First-principles data

| Compound | Case | Method | Remark | Result |
|---|---|---|---|---|
| conversion of surface-bound cyclo[CCHCH(O)CHCHCH] to cyclo[CCCH(O)CHCHCH] by O adatoms, with OH* as co-product, on Ir(211) | - | optB88-vdW//rev-vdW-DF2 | not checked against measurements | reaction energy (each species adsorbed separately) 0.02 eV |
| SiHF₃ on Si-terminated RhSi(011) in the MnP structure, indexed with b < a < c | - | r²SCAN+rVV10//rev-vdW-DF2 | the same calculation in rev-vdW-DF2 missed its lab check | adsorption energy (negative if bound) -0.31 eV; formation energy (against HF(g), SiH4(g) and H2(g)) -4.46 eV |
| amorphous In-Ga mixed oxide with a molar In-to-Ga ratio of 1:2 | O atom (bonded to 3 Ga; 3.92 Å from the defect) at interstitial H (charge +1; as a hydroxyl; nearest metals Ga at 2.4 Å, Ga at 2.5 Å, In at 2.6 Å, In at 2.9 Å and In at 3.1 Å) | r2SCAN | such values missed their lab check; a learned potential made the glass | quadrupole coupling C_Q of ¹⁷O 4.43 MHz; field-gradient asymmetry η 0.80 |
| wurtzite ZnO containing 16.7 at.% strontium relative to total cations | cell and ions relaxed to zero stress, single Zn₄₀Sr₈O₄₈ SQS cell | HSE06 on r²SCAN+rVV10 geometries | this method missed its lab check | calculated band gap (counting any defect levels) 2.85 eV |
| gas-phase reaction MoOF4 + Si(OCH3)(OSiH3)3 → MoO(OSi(OSiH3)3)F3 + CH3F | second reactant: a molecular model of a methoxy group; surface modeled: silica | PW6B95-D3(BJ)//ωB97X-D3(BJ) | not checked against measurements | activation enthalpy at 298 K (from separated reactants, singlet path) 181.2 kJ/mol |
| a 4-atom Au cluster on Ag(111) | unreacted with the surface | RPBE | the same calculation in r2SCAN+rVV10 missed its lab check; a larger cell may hold a lower, longer shape | energy of the heaped or upright form less the flat-lying form 0.16 eV |
| *RuCl₄ + *AlCl₃ → *AlCl₄ + *RuCl₃ on Al-terminated RuAl(100) | - | RPBE//rev-vdW-DF2 | close to its periodic image, so may depend on the cell's size | activation barrier from the separately adsorbed reactants 1.30 eV |
| exit-channel complex of the gas-phase TiCl₄ + SiH₃ → TiCl₃ + SiH₃Cl abstraction | S = 1/2 | ωB97M-V//ωB97X-D3(BJ) | not checked against measurements | enthalpy at 298 K relative to the separated reactants -158.6 kJ/mol |
| reaction Ti(N(CH3)2)2* → Ti(CH3NCH2)(N(CH3)2)* + H* on Si-terminated C54-TiSi2(111) | - | rev-vdW-DF2 | the barrier may be too low, as DFT didn't follow the whole path | C-H distance in the transition state (breaking bond) 1.65 Å; magnitude of the transition state's imaginary frequency (rigid slab) 975 cm-1; net Bader charge on the adsorbate in the transition state -0.55 e; zero-point correction to the forward barrier -0.16 eV |
| tetragonal (P42/nmc) ZrO2 with Gd on 12.5% of the cation sites, Ge on 6.25% of the cation sites and compensating vacancies on 3.12% of the O sites | stress-free, one quasi-random Zr26Gd4Ge2O62 cell | HSE06 on r²SCAN+rVV10 geometries | the same calculation in r2SCAN+rVV10 missed its lab check; the polar phase is strongly distorted | energy relative to the polar Pca21 phase -44.2 meV per formula unit |
| L10 TiAl(111) roughened by a half-monolayer strip of its own atoms between two straight steps | steps about 14.8 Å apart, 83 Å² surface cell | PBEsol + Boltzmann transport | the same calculation in r2SCAN missed its lab check on pure metals; a lower electronic state was found but not used | diffuseness 1 - p of electron scattering (share of drift momentum lost, 0 if specular) 0.869; added resistivity times thickness per surface of a thick film (averaged over current directions) 15.43 μΩ cm nm; added resistivity times thickness per surface of a thick film (current along [1-10], parallel to the steps) 10.52 μΩ cm nm; added resistivity times thickness per surface of a thick film (current along [11-2], across the steps) 20.28 μΩ cm nm |
| B20 GaPt | geometry optimized at the r²SCAN level | r²SCAN + SOC + Boltzmann transport with a constant mean free path | the same calculation in r2SCAN missed its lab check | ordinary weak-field Hall coefficient at 295 K (negative if electron-like) 12.4 ×10⁻¹⁰ m³/C |
| gas-phase reaction MoOF4 + cyclo[OSiH2OSiH2OSiH2OSiH2] → MoO(OSiH2OSiH2OSiH2OSiH2F)F3 | second reactant: a molecular model of a siloxane ring of four Si; surface modeled: silica | ωB97X-D3(BJ) | - | Mo-F distance (reacting bond in the first reactant) 1.84 Å; Mo-F Mayer bond order (reacting bond in the first reactant) 0.90; Hirshfeld charge on the Mo in the first reactant 1.13 e; Si-O distance (reacting bond in the second reactant) 1.63 Å; Si-O Mayer bond order (reacting bond in the second reactant) 1.12; Hirshfeld charge on the Si at the reaction site in the second reactant 0.5 e |
| amorphous InGaZnO₄ with one O atom replaced by F | at an O site originally bonded to Ga at 1.92 Å, Zn at 2.00 Å, Ga at 2.11 Å, In at 2.25 Å, Fermi level at the conduction band minimum, against ½F2 and ½O2 | HSE06 | a learned potential made the glass; not checked against measurements; one site in one model | formation energy (charge +1) -0.88 eV; formation energy (charge -1) 0.58 eV |
| HfO₂ in the polar orthorhombic Pca2_1 phase | biaxially strained (-1%) (101) film, monodomain state, direction 1 the long axis and direction 3 the polar axis, with P measured from fluorite | PBEsol | not checked against measurements | piezoelectric constant d33,f of a clamped film (along its normal) -4.07 pm/V |
| antipolar orthorhombic (Pbca) Hf₀.₅Zr₀.₅O₂ doped with 3.12 cat.% Ti | cell and ions relaxed to zero stress, single Zr₁₆Hf₁₅TiO₆₄ SQS cell | LDA | not checked against measurements | energy relative to the polar Pca21 phase -15.3 meV per formula unit |